Computed values

1. amorphous InGaZnO4 of low density (5.24 g/cm³), O atom (neighbours Zn at 1.96 Å (which has 4 O), Zn at 1.98 Å (4 O), In at 2.19 Å (6 O), In at 2.22 Å (4 O); 2.51 Å from the defect) at an O vacancy (charge 0; the missing O was bonded to 2 In and 1 Zn; nearest metals In at 1.6 Å, In at 1.7 Å, Zn at 2.2 Å, Ga at 3.2 Å and Zn at 3.3 Å), 1 eV broadening, energy scale calibrated to ZnO's measured peak: LAK with a full core hole on r2SCAN geometries (remark: not checked against measurements; a learned potential made the glass) O K-edge absorption intensity at the top of peak 1 of 2 (as a cross section) 0.99 Mb, maximum cross-section σ_max of O K-edge absorption peak 2 of 2 0.76 Mb
2. amorphous multicomponent oxide with In, Ga and Zn cations in a mole ratio of 5:1:6, O atom (neighbours In at 2.15 Å (which has 6 O), In at 2.17 Å (5 O), In at 2.22 Å (6 O), Zn at 2.34 Å (5 O)), pristine, quenched model 1, 1 eV broadening, energies calibrated against the measured ZnO peak: r2SCAN with half a core hole (remark: not checked against measurements; a learned potential made the glass) O K-edge absorption intensity at the top of peak 1 of 3 (as a cross section) 1.05 Mb, maximum cross-section σ_max of O K-edge absorption peak 2 of 3 0.77 Mb, oxygen K-edge X-ray absorption cross section at peak 3 of 3 0.78 Mb
3. amorphous In-Ga-Zn oxide (In:Ga:Zn = 2:2:1), O atom (of a hydroxyl; neighbours Ga at 1.89 Å (which has 4 O), Zn at 2.15 Å (5 O); H at 0.967 Å; 0.97 Å from the defect) at interstitial H (charge +1; as a hydroxyl; nearest metals Ga at 2.3 Å, Zn at 2.6 Å, Ga at 2.9 Å, In at 3.1 Å and Ga at 3.2 Å), 1 eV broadening, energy scale calibrated to ZnO's measured peak: r2SCAN with half a core hole (remark: not checked against measurements; a learned potential made the glass; includes a lasting rearrangement of the glass) O K-edge absorption intensity at the top of peak 1 of 2 (as a cross section) 1.33 Mb, maximum cross-section σ_max of O K-edge absorption peak 2 of 2 1.03 Mb
4. amorphous multicomponent oxide with In, Ga and Zn cations in a mole ratio of 4:1:1, O atom (neighbours Ga at 1.82 Å (which has 4 O), Zn at 1.85 Å (4 O), In at 2.22 Å (4 O); 3.37 Å from the defect) at an O vacancy (charge 0; the missing O was bonded to 3 In and 1 Ga; nearest metals Ga at 1.5 Å, In at 1.8 Å, In at 2.3 Å, In at 2.8 Å and In at 3.8 Å), 1 eV broadening applied, energy calibrant: measured ZnO peak: r2SCAN with half a core hole (remark: not checked against measurements; a learned potential made the glass) O K-edge absorption intensity at the top of peak 1 of 3 (as a cross section) 0.91 Mb, maximum cross-section σ_max of O K-edge absorption peak 2 of 3 0.97 Mb, oxygen K-edge X-ray absorption cross section at peak 3 of 3 0.58 Mb
5. amorphous multicomponent oxide with In, Ga and Zn cations in a mole ratio of 1:3:6, O atom (neighbours Ga at 1.86 Å (which has 4 O), Zn at 1.96 Å (4 O), In at 2.15 Å (6 O); 2.49 Å from the defect) at an O vacancy (charge +2; the missing O was bonded to 1 Ga and 3 Zn; nearest metals Zn at 2.1 Å, Ga at 2.3 Å, Zn at 2.5 Å, Zn at 2.6 Å and Zn at 3.1 Å), 1 eV broadening applied, energy calibrant: measured ZnO peak: r2SCAN with a full core hole (remark: not checked against measurements; a learned potential made the glass; includes a lasting rearrangement of the glass) O K-edge absorption intensity at the top of peak 1 of 3 (as a cross section) 0.83 Mb, maximum cross-section σ_max of O K-edge absorption peak 2 of 3 0.96 Mb, oxygen K-edge X-ray absorption cross section at peak 3 of 3 0.43 Mb
6. amorphous multicomponent oxide with In, Ga and Zn cations in a mole ratio of 1:3:2, O atom (neighbours Ga at 1.85 Å (which has 4 O), In at 2.14 Å (4 O), Zn at 2.14 Å (4 O), Zn at 2.16 Å (5 O); 2.4 Å from the defect) at an O vacancy (charge +2; the missing O was bonded to 1 In, 1 Ga and 2 Zn; nearest metals In at 2.4 Å, Zn at 2.5 Å, Zn at 2.8 Å, Ga at 3.0 Å and Ga at 3.3 Å), 1 eV broadening applied, energy calibrant: measured ZnO peak: r2SCAN with half a core hole (remark: not checked against measurements; a learned potential made the glass) O K-edge absorption intensity at the top of peak 1 of 4 (as a cross section) 1.20 Mb, maximum cross-section σ_max of O K-edge absorption peak 2 of 4 1.17 Mb, oxygen K-edge X-ray absorption cross section at peak 3 of 4 0.54 Mb, peak absorption cross section σ_peak at the oxygen K edge (4th peak out of 4) 0.42 Mb
7. amorphous In-Zn oxide (In:Zn = 1:1), O atom (neighbours Zn at 1.93 Å (which has 4 O), In at 2.18 Å (5 O), In at 2.21 Å (6 O), In at 2.30 Å (5 O)), defect-free, quenched sample 1, 1 eV broadening, energy scale calibrated to ZnO's measured peak: r2SCAN with a full core hole (remark: not checked against measurements; a learned potential made the glass) O K-edge absorption intensity at the top of peak 1 of 4 (as a cross section) 1.18 Mb, maximum cross-section σ_max of O K-edge absorption peak 2 of 4 0.88 Mb, oxygen K-edge X-ray absorption cross section at peak 3 of 4 0.58 Mb, peak absorption cross section σ_peak at the oxygen K edge (4th peak out of 4) 0.48 Mb
8. amorphous multicomponent oxide with In, Ga and Zn cations in a mole ratio of 1:1:4, O atom (neighbours Ga at 1.87 Å (which has 4 O), Zn at 1.95 Å (4 O), Zn at 2.03 Å (5 O), Zn at 2.20 Å (5 O); 3.74 Å from the defect) at an O vacancy (charge +2; the missing O was bonded to 1 In, 1 Ga and 1 Zn; nearest metals Ga at 1.9 Å, In at 2.1 Å, Zn at 2.3 Å, Zn at 3.2 Å and Zn at 3.3 Å), 1 eV broadening applied, energy calibrant: measured ZnO peak: r2SCAN with a full core hole (remark: not checked against measurements; a learned potential made the glass; includes a lasting rearrangement of the glass) O K-edge absorption intensity at the top of peak 1 of 2 (as a cross section) 1.49 Mb, maximum cross-section σ_max of O K-edge absorption peak 2 of 2 0.54 Mb
9. amorphous InGaO_x (In/Ga = 3/1), O atom (neighbours In at 2.00 Å (which has 5 O), In at 2.07 Å (5 O), In at 2.10 Å (6 O)), pristine, quenched model 2, 1 eV broadening, energies calibrated against the measured ZnO peak: r2SCAN with a full core hole (remark: not checked against measurements; a learned potential made the glass) O K-edge absorption intensity at the top of peak 1 of 2 (as a cross section) 1.05 Mb, maximum cross-section σ_max of O K-edge absorption peak 2 of 2 0.92 Mb
10. amorphous Ga2O3, O atom (neighbours Ga at 1.79 Å (which has 4 O), Ga at 1.79 Å (4 O)), defect-free, quenched sample 2, 1 eV broadening, energy scale calibrated to ZnO's measured peak: r2SCAN with a full core hole (remark: not checked against measurements; a learned potential made the glass) O K-edge absorption intensity at the top of peak 1 of 3 (as a cross section) 1.26 Mb, maximum cross-section σ_max of O K-edge absorption peak 2 of 3 0.60 Mb, oxygen K-edge X-ray absorption cross section at peak 3 of 3 0.45 Mb
11. amorphous In-Ga-Zn oxide (In:Ga:Zn = 2:1:1), O atom (of a hydroxyl; neighbours In at 2.22 Å (which has 5 O), In at 2.30 Å (6 O), In at 2.45 Å (6 O); H at 0.986 Å; 0.99 Å from the defect) at interstitial H (charge +1; as a hydroxyl; nearest metals In at 2.6 Å, Ga at 2.6 Å, In at 2.6 Å, Ga at 2.6 Å and In at 2.9 Å), 1 eV broadening, energy scale calibrated to ZnO's measured peak: LAK with a full core hole on r2SCAN geometries (remark: not checked against measurements; a learned potential made the glass; includes a lasting rearrangement of the glass) O K-edge absorption intensity at the top of peak 1 of 2 (as a cross section) 0.95 Mb, maximum cross-section σ_max of O K-edge absorption peak 2 of 2 1.17 Mb
12. amorphous multicomponent oxide with In, Ga and Zn cations in a mole ratio of 5:1:3, O atom (neighbours Ga at 1.82 Å (which has 4 O), In at 2.08 Å (5 O), In at 2.18 Å (6 O)), pristine, quenched model 3, 1 eV broadening, energies calibrated against the measured ZnO peak: LAK with a full core hole on r2SCAN geometries (remark: not checked against measurements; a learned potential made the glass) O K-edge absorption intensity at the top of peak 1 of 4 (as a cross section) 0.94 Mb, maximum cross-section σ_max of O K-edge absorption peak 2 of 4 0.65 Mb, oxygen K-edge X-ray absorption cross section at peak 3 of 4 0.57 Mb, peak absorption cross section σ_peak at the oxygen K edge (4th peak out of 4) 0.47 Mb
13. amorphous multicomponent oxide with In, Ga and Zn cations in a mole ratio of 4:2:3, O atom (of a hydroxyl; neighbours Zn at 1.97 Å (which has 4 O), In at 2.15 Å (5 O), Zn at 2.24 Å (4 O); H at 1.005 Å; 1.0 Å from the defect) at interstitial H (charge +1; as a hydroxyl; nearest metals Zn at 2.4 Å, In at 2.5 Å, Zn at 2.6 Å, In at 2.7 Å and Ga at 3.0 Å), 1 eV broadening applied, energy calibrant: measured ZnO peak: LAK with a full core hole on r2SCAN geometries (remark: not checked against measurements; a learned potential made the glass) O K-edge absorption intensity at the top of peak 1 of 2 (as a cross section) 1.11 Mb, maximum cross-section σ_max of O K-edge absorption peak 2 of 2 1.03 Mb
14. amorphous In-Ga-Zn oxide (In:Ga:Zn = 1:1:2), O atom (neighbours Zn at 1.95 Å (which has 5 O), Zn at 1.96 Å (4 O), Zn at 2.07 Å (4 O), In at 2.20 Å (4 O); 3.38 Å from the defect) at an O vacancy (charge 0; the missing O was bonded to 2 In and 2 Zn; nearest metals Zn at 1.7 Å, In at 1.7 Å, In at 2.3 Å, Zn at 3.0 Å and Ga at 3.5 Å), 1 eV broadening, energy scale calibrated to ZnO's measured peak: r2SCAN with a full core hole (remark: not checked against measurements; a learned potential made the glass; the structure isn't a minimum in HSE06) O K-edge absorption intensity at the top of peak 1 of 3 (as a cross section) 1.32 Mb, maximum cross-section σ_max of O K-edge absorption peak 2 of 3 0.59 Mb, oxygen K-edge X-ray absorption cross section at peak 3 of 3 0.52 Mb
15. amorphous In-Ga oxide (In:Ga = 1:1), O atom (neighbours Ga at 1.86 Å (which has 5 O), Ga at 1.88 Å (6 O), In at 2.07 Å (4 O); 3.52 Å from the defect) at an O vacancy (charge 0; the missing O was bonded to 1 In and 3 Ga; nearest metals In at 1.5 Å, Ga at 1.6 Å, Ga at 2.7 Å, Ga at 2.7 Å and Ga at 3.1 Å), 1 eV broadening, energy scale calibrated to ZnO's measured peak: r2SCAN with half a core hole (remark: not checked against measurements; a learned potential made the glass; includes a lasting rearrangement of the glass) O K-edge absorption intensity at the top of peak 1 of 4 (as a cross section) 0.84 Mb, maximum cross-section σ_max of O K-edge absorption peak 2 of 4 0.93 Mb, oxygen K-edge X-ray absorption cross section at peak 3 of 4 0.84 Mb, peak absorption cross section σ_peak at the oxygen K edge (4th peak out of 4) 0.87 Mb
16. amorphous multicomponent oxide with In, Ga and Zn cations in a mole ratio of 1:2:1, mean spectrum of 32 random O atoms, without defects, with a broadening of 1 eV, energy calibration based on the measured peak position of ZnO: r2SCAN with half a core hole (remark: not checked against measurements; a learned potential made the glass) O K-edge absorption intensity at the top of peak 1 of 2 (as a cross section) 0.95 Mb, maximum cross-section σ_max of O K-edge absorption peak 2 of 2 0.95 Mb
17. amorphous In-Zn oxide (In:Zn = 1:3), mean spectrum of 32 random O atoms, defect-free, 1 eV broadening, energy scale calibrated to ZnO's measured peak: r2SCAN with half a core hole (remark: not checked against measurements; a learned potential made the glass) peak photoabsorption cross section in the single-peaked O K-edge spectrum 0.96 Mb
18. amorphous multicomponent oxide with In, Ga and Zn cations in a mole ratio of 3:1:1, O atom (neighbours Ga at 1.95 Å (which has 5 O), In at 2.12 Å (6 O), In at 2.18 Å (6 O), In at 2.18 Å (6 O)), pristine, quenched model 3, 1 eV broadening, energies calibrated against the measured ZnO peak: LAK with a full core hole on r2SCAN geometries (remark: not checked against measurements; a learned potential made the glass) O K-edge absorption intensity at the top of peak 1 of 2 (as a cross section) 1.22 Mb, maximum cross-section σ_max of O K-edge absorption peak 2 of 2 0.95 Mb
19. In2O3 in the amorphous state, O atom (neighbours In at 2.12 Å (which has 5 O), In at 2.13 Å (5 O), In at 2.19 Å (6 O), In at 2.26 Å (6 O)), pristine, quenched model 4, 1 eV broadening, energies calibrated against the measured ZnO peak: r2SCAN with half a core hole (remark: not checked against measurements; a learned potential made the glass) O K-edge absorption intensity at the top of peak 1 of 3 (as a cross section) 1.10 Mb, maximum cross-section σ_max of O K-edge absorption peak 2 of 3 1.06 Mb, oxygen K-edge X-ray absorption cross section at peak 3 of 3 0.36 Mb
20. amorphous multicomponent oxide with In, Ga and Zn cations in a mole ratio of 3:1:2, O atom (neighbours Zn at 1.83 Å (which has 3 O), In at 2.09 Å (5 O), In at 2.11 Å (6 O); 2.98 Å from the defect) at an O vacancy (charge +2; the missing O was bonded to 2 In and 2 Zn; nearest metals Zn at 1.9 Å, In at 2.2 Å, In at 2.3 Å, Zn at 2.5 Å and In at 3.6 Å), 1 eV broadening applied, energy calibrant: measured ZnO peak: r2SCAN with half a core hole (remark: not checked against measurements; a learned potential made the glass) O K-edge absorption intensity at the top of peak 1 of 4 (as a cross section) 1.31 Mb, maximum cross-section σ_max of O K-edge absorption peak 2 of 4 0.65 Mb, oxygen K-edge X-ray absorption cross section at peak 3 of 4 0.54 Mb, peak absorption cross section σ_peak at the oxygen K edge (4th peak out of 4) 0.52 Mb
21. amorphous In-Ga-Zn oxide (In:Ga:Zn = 2:1:2), O atom (neighbours Ga at 1.86 Å (which has 5 O), Ga at 1.91 Å (5 O), In at 2.15 Å (5 O)), defect-free, quenched sample 1, 1 eV broadening, energy scale calibrated to ZnO's measured peak: r2SCAN with a full core hole (remark: not checked against measurements; a learned potential made the glass) O K-edge absorption intensity at the top of peak 1 of 3 (as a cross section) 1.10 Mb, maximum cross-section σ_max of O K-edge absorption peak 2 of 3 0.86 Mb, oxygen K-edge X-ray absorption cross section at peak 3 of 3 0.76 Mb